Computed values

| crystal | system | theory | remark | peak total electron-impact ionization cross section [Å²] |
|---|---|---|---|---|
| gaseous SbCl4 | name: antimony tetrachloride | binary-encounter-Bethe (BEB) theory on Hartree-Fock orbitals with an ωB97M-V threshold | this method missed its lab check | 15.5 |
| gaseous NClBr | name: bromochloronitrogen | binary-encounter-Bethe (BEB) theory on Hartree-Fock orbitals with an ωB97M-V threshold | this method missed its lab check | 8.50 |